First-principles data

r2SCAN+U gives monoclinic Sr7Mn4O15 (space group P2_1/c) a root-mean-square displacement of strontium atoms along a at 298 K of 0.073 Å, a root-mean-square displacement of strontium atoms along b at 298 K of 0.082 Å, a Sr c-axis RMS displacement at 298 K of 0.092 Å, a root-mean-square displacement of manganese atoms along a at 298 K of 0.059 Å, a root-mean-square displacement of manganese atoms along b at 298 K of 0.060 Å and a Mn c-axis RMS displacement at 298 K of 0.058 Å. r2SCAN+rVV10 gives orthorhombic Cs2P2Se6 (space group Immm) a root-mean-square displacement of selenium atoms along a at 298 K of 0.163 Å, a root-mean-square displacement of selenium atoms along b at 298 K of 0.187 Å and a Se c-axis RMS displacement at 298 K of 0.157 Å. r2SCAN meta-GGA gives orthorhombic WMn2B4 (space group Immm) a root-mean-square displacement of boron atoms along a at 298 K of 0.057 Å, a root-mean-square displacement of boron atoms along b at 298 K of 0.063 Å and a B c-axis RMS displacement at 298 K of 0.061 Å. r2SCAN+U predicts that orthorhombic CuFeO(PO4) (space group Pnma) has a root-mean-square displacement of copper atoms along a at 298 K of 0.088 Å, a root-mean-square displacement of copper atoms along b at 298 K of 0.071 Å, a Cu c-axis RMS displacement at 298 K of 0.069 Å, a root-mean-square displacement of iron atoms along a at 298 K of 0.074 Å, a root-mean-square displacement of iron atoms along b at 298 K of 0.066 Å and a Fe c-axis RMS displacement at 298 K of 0.068 Å. r2SCAN meta-GGA gives trigonal YAg2ScO4 (space group P-3m1) an Ag c-axis RMS displacement at 298 K of 0.076 Å, an rms vibrational amplitude of silver in a direction perpendicular to c at 298 K of 0.148 Å, an Y c-axis RMS displacement at 298 K of 0.129 Å, an rms vibrational amplitude of yttrium in a direction perpendicular to c at 298 K of 0.065 Å, a Sc c-axis RMS displacement at 298 K of 0.090 Å and an rms vibrational amplitude of scandium in a direction perpendicular to c at 298 K of 0.075 Å. r2SCAN meta-GGA gives Ba6Y2W3O18 (space group R-3m) an O c-axis RMS displacement at 298 K of 0.101 Å and an rms vibrational amplitude of oxygen in a direction perpendicular to c at 298 K of 0.105 Å. r2SCAN+rVV10 gives orthorhombic Rb2As3 (space group Fmmm) a root-mean-square displacement of rubidium atoms along a at 298 K of 0.171 Å, a root-mean-square displacement of rubidium atoms along b at 298 K of 0.150 Å, a Rb c-axis RMS displacement at 298 K of 0.171 Å, a root-mean-square displacement of arsenic atoms along a at 298 K of 0.139 Å, a root-mean-square displacement of arsenic atoms along b at 298 K of 0.217 Å and an As c-axis RMS displacement at 298 K of 0.146 Å. r2SCAN meta-GGA predicts that orthorhombic CrFeP (space group Pnma) has a root-mean-square displacement of chromium atoms along a at 298 K of 0.062 Å, a root-mean-square displacement of chromium atoms along b at 298 K of 0.062 Å, a Cr c-axis RMS displacement at 298 K of 0.058 Å, a root-mean-square displacement of iron atoms along a at 298 K of 0.052 Å, a root-mean-square displacement of iron atoms along b at 298 K of 0.051 Å and a Fe c-axis RMS displacement at 298 K of 0.051 Å. r2SCAN meta-GGA gives KAgP2O6 (space group P21/c) a root-mean-square displacement of phosphorus atoms along a at 298 K of 0.118 Å, a root-mean-square displacement of phosphorus atoms along b at 298 K of 0.111 Å, a P c-axis RMS displacement at 298 K of 0.109 Å, a root-mean-square displacement of oxygen atoms along a at 298 K of 0.144 Å, a root-mean-square displacement of oxygen atoms along b at 298 K of 0.139 Å and an O c-axis RMS displacement at 298 K of 0.139 Å. r2SCAN+rVV10 predicts that tetragonal CuGa3As2Te2 (space group P-4m2) has a Cu c-axis RMS displacement at 298 K of 0.118 Å, an rms vibrational amplitude of copper in a direction perpendicular to c at 298 K of 0.120 Å, a Ga c-axis RMS displacement at 298 K of 0.099 Å, an rms vibrational amplitude of gallium in a direction perpendicular to c at 298 K of 0.097 Å, an As c-axis RMS displacement at 298 K of 0.092 Å and an rms vibrational amplitude of arsenic in a direction perpendicular to c at 298 K of 0.088 Å. r2SCAN meta-GGA gives hexagonal ScAuGe (space group P6_3mc) a Sc c-axis RMS displacement at 298 K of 0.086 Å, an rms vibrational amplitude of scandium in a direction perpendicular to c at 298 K of 0.087 Å, an Au c-axis RMS displacement at 298 K of 0.099 Å, an rms vibrational amplitude of gold in a direction perpendicular to c at 298 K of 0.087 Å, a Ge c-axis RMS displacement at 298 K of 0.082 Å and an rms vibrational amplitude of germanium in a direction perpendicular to c at 298 K of 0.080 Å. r2SCAN+rVV10 predicts that CuGaGeTe4 (space group I-4) has a Cu c-axis RMS displacement at 298 K of 0.129 Å, an rms vibrational amplitude of copper in a direction perpendicular to c at 298 K of 0.125 Å, a Ga c-axis RMS displacement at 298 K of 0.110 Å, an rms vibrational amplitude of gallium in a direction perpendicular to c at 298 K of 0.119 Å, a Ge c-axis RMS displacement at 298 K of 0.105 Å and an rms vibrational amplitude of germanium in a direction perpendicular to c at 298 K of 0.106 Å. r2SCAN meta-GGA gives monoclinic LiBaB3S6 (space group Cc) a root-mean-square displacement of lithium atoms along a at 298 K of 0.151 Å, a root-mean-square displacement of lithium atoms along b at 298 K of 0.156 Å, a Li c-axis RMS displacement at 298 K of 0.196 Å, a root-mean-square displacement of barium atoms along a at 298 K of 0.138 Å, a root-mean-square displacement of barium atoms along b at 298 K of 0.134 Å and a Ba c-axis RMS displacement at 298 K of 0.146 Å. r2SCAN meta-GGA predicts that Lu3(SeO3)4F (space group P63) has a F c-axis RMS displacement at 298 K of 0.105 Å and an rms vibrational amplitude of fluorine in a direction perpendicular to c at 298 K of 0.099 Å. r2SCAN meta-GGA predicts that orthorhombic KSCN (space group Pbcm) has a root-mean-square displacement of potassium atoms along a at 298 K of 0.186 Å, a root-mean-square displacement of potassium atoms along b at 298 K of 0.172 Å, a K c-axis RMS displacement at 298 K of 0.155 Å, a root-mean-square displacement of carbon atoms along a at 298 K of 0.147 Å, a root-mean-square displacement of carbon atoms along b at 298 K of 0.146 Å and a C c-axis RMS displacement at 298 K of 0.165 Å. r2SCAN+U gives low-temperature 2H-BaMnO3 a Ba c-axis RMS displacement at 298 K of 0.126 Å, an rms vibrational amplitude of barium in a direction perpendicular to c at 298 K of 0.087 Å, a Mn c-axis RMS displacement at 298 K of 0.075 Å, an rms vibrational amplitude of manganese in a direction perpendicular to c at 298 K of 0.073 Å, an O c-axis RMS displacement at 298 K of 0.093 Å and an rms vibrational amplitude of oxygen in a direction perpendicular to c at 298 K of 0.089 Å. r2SCAN meta-GGA predicts that rhombohedral SrTi4(AsO4)6 (space group R-3) has a Sr c-axis RMS displacement at 298 K of 0.069 Å, an rms vibrational amplitude of strontium in a direction perpendicular to c at 298 K of 0.202 Å, a Ti c-axis RMS displacement at 298 K of 0.070 Å, an rms vibrational amplitude of titanium in a direction perpendicular to c at 298 K of 0.078 Å, an As c-axis RMS displacement at 298 K of 0.079 Å and an rms vibrational amplitude of arsenic in a direction perpendicular to c at 298 K of 0.075 Å. r2SCAN meta-GGA predicts that monoclinic Ba4LaRu3O12 (space group C2/m) has a root-mean-square displacement of barium atoms along a at 298 K of 0.100 Å, a root-mean-square displacement of barium atoms along b at 298 K of 0.102 Å, a Ba c-axis RMS displacement at 298 K of 0.117 Å, a root-mean-square displacement of lanthanum atoms along a at 298 K of 0.075 Å, a root-mean-square displacement of lanthanum atoms along b at 298 K of 0.075 Å and a La c-axis RMS displacement at 298 K of 0.069 Å. r2SCAN meta-GGA predicts that trigonal Ag3O (space group P-31m) has an Ag c-axis RMS displacement at 298 K of 0.101 Å, an rms vibrational amplitude of silver in a direction perpendicular to c at 298 K of 0.106 Å, an O c-axis RMS displacement at 298 K of 0.114 Å and an rms vibrational amplitude of oxygen in a direction perpendicular to c at 298 K of 0.105 Å. r2SCAN meta-GGA predicts that X1-Ho2SiO5 has a root-mean-square displacement of oxygen atoms along a at 298 K of 0.082 Å, a root-mean-square displacement of oxygen atoms along b at 298 K of 0.079 Å and an O c-axis RMS displacement at 298 K of 0.083 Å. r2SCAN+U predicts that h-MnScO3 has a Mn c-axis RMS displacement at 298 K of 0.053 Å, an rms vibrational amplitude of manganese in a direction perpendicular to c at 298 K of 0.072 Å, a Sc c-axis RMS displacement at 298 K of 0.065 Å, an rms vibrational amplitude of scandium in a direction perpendicular to c at 298 K of 0.064 Å, an O c-axis RMS displacement at 298 K of 0.066 Å and an rms vibrational amplitude of oxygen in a direction perpendicular to c at 298 K of 0.075 Å. r2SCAN meta-GGA predicts that monoclinic MgTeO4 (space group P2/c) has a root-mean-square displacement of magnesium atoms along a at 298 K of 0.075 Å, a root-mean-square displacement of magnesium atoms along b at 298 K of 0.075 Å, a Mg c-axis RMS displacement at 298 K of 0.069 Å, a root-mean-square displacement of tellurium atoms along a at 298 K of 0.056 Å, a root-mean-square displacement of tellurium atoms along b at 298 K of 0.053 Å and a Te c-axis RMS displacement at 298 K of 0.050 Å. r2SCAN meta-GGA gives C11b MoGe2 a Mo c-axis RMS displacement at 298 K of 0.053 Å, an rms vibrational amplitude of molybdenum in a direction perpendicular to c at 298 K of 0.052 Å, a Ge c-axis RMS displacement at 298 K of 0.059 Å and an rms vibrational amplitude of germanium in a direction perpendicular to c at 298 K of 0.064 Å. r2SCAN meta-GGA predicts that CuRhSnS4 (space group Imma) has a root-mean-square displacement of copper atoms along a at 298 K of 0.100 Å, a root-mean-square displacement of copper atoms along b at 298 K of 0.114 Å, a Cu c-axis RMS displacement at 298 K of 0.105 Å, a root-mean-square displacement of rhodium atoms along a at 298 K of 0.062 Å, a root-mean-square displacement of rhodium atoms along b at 298 K of 0.065 Å and a Rh c-axis RMS displacement at 298 K of 0.062 Å. r2SCAN+rVV10 gives Sc4GeTe4 (space group C2/m) a root-mean-square displacement of tellurium atoms along a at 298 K of 0.089 Å, a root-mean-square displacement of tellurium atoms along b at 298 K of 0.089 Å and a Te c-axis RMS displacement at 298 K of 0.089 Å. r2SCAN meta-GGA gives triclinic BaCa2AgF8 (space group P-1) a root-mean-square displacement of calcium atoms along a at 298 K of 0.097 Å, a root-mean-square displacement of calcium atoms along b at 298 K of 0.101 Å, a Ca c-axis RMS displacement at 298 K of 0.097 Å, a root-mean-square displacement of fluorine atoms along a at 298 K of 0.128 Å, a root-mean-square displacement of fluorine atoms along b at 298 K of 0.124 Å and a F c-axis RMS displacement at 298 K of 0.122 Å. r2SCAN meta-GGA gives orthorhombic DyCuS2 (space group Pnma) a root-mean-square displacement of dysprosium atoms along a at 298 K of 0.089 Å, a root-mean-square displacement of dysprosium atoms along b at 298 K of 0.084 Å, a Dy c-axis RMS displacement at 298 K of 0.096 Å, a root-mean-square displacement of copper atoms along a at 298 K of 0.133 Å, a root-mean-square displacement of copper atoms along b at 298 K of 0.139 Å and a Cu c-axis RMS displacement at 298 K of 0.118 Å. r2SCAN meta-GGA predicts that juangodoyite Na2Cu(CO3)2 has a root-mean-square displacement of sodium atoms along a at 298 K of 0.127 Å, a root-mean-square displacement of sodium atoms along b at 298 K of 0.133 Å, a Na c-axis RMS displacement at 298 K of 0.139 Å, a root-mean-square displacement of copper atoms along a at 298 K of 0.108 Å, a root-mean-square displacement of copper atoms along b at 298 K of 0.087 Å and a Cu c-axis RMS displacement at 298 K of 0.098 Å. r2SCAN meta-GGA predicts that monoclinic Ba2SrUO6 (space group P2_1/c) has a root-mean-square displacement of uranium atoms along a at 298 K of 0.063 Å, a root-mean-square displacement of uranium atoms along b at 298 K of 0.064 Å, a U c-axis RMS displacement at 298 K of 0.065 Å, a root-mean-square displacement of oxygen atoms along a at 298 K of 0.112 Å, a root-mean-square displacement of oxygen atoms along b at 298 K of 0.119 Å and an O c-axis RMS displacement at 298 K of 0.117 Å. r2SCAN meta-GGA predicts that monoclinic AgScW2O8 (space group C2/c) has a root-mean-square displacement of tungsten atoms along a at 298 K of 0.076 Å, a root-mean-square displacement of tungsten atoms along b at 298 K of 0.075 Å, a W c-axis RMS displacement at 298 K of 0.060 Å, a root-mean-square displacement of oxygen atoms along a at 298 K of 0.090 Å, a root-mean-square displacement of oxygen atoms along b at 298 K of 0.096 Å and an O c-axis RMS displacement at 298 K of 0.086 Å. r2SCAN meta-GGA gives orthorhombic Li2GeO3 (space group Cmc2_1) a root-mean-square displacement of lithium atoms along a at 298 K of 0.107 Å, a root-mean-square displacement of lithium atoms along b at 298 K of 0.105 Å, a Li c-axis RMS displacement at 298 K of 0.112 Å, a root-mean-square displacement of germanium atoms along a at 298 K of 0.075 Å, a root-mean-square displacement of germanium atoms along b at 298 K of 0.070 Å and a Ge c-axis RMS displacement at 298 K of 0.068 Å. r2SCAN+rVV10 predicts that trigonal BaSr2As2 (space group P-3m1) has a Ba c-axis RMS displacement at 298 K of 0.119 Å, an rms vibrational amplitude of barium in a direction perpendicular to c at 298 K of 0.130 Å, a Sr c-axis RMS displacement at 298 K of 0.139 Å, an rms vibrational amplitude of strontium in a direction perpendicular to c at 298 K of 0.113 Å, an As c-axis RMS displacement at 298 K of 0.129 Å and an rms vibrational amplitude of arsenic in a direction perpendicular to c at 298 K of 0.111 Å.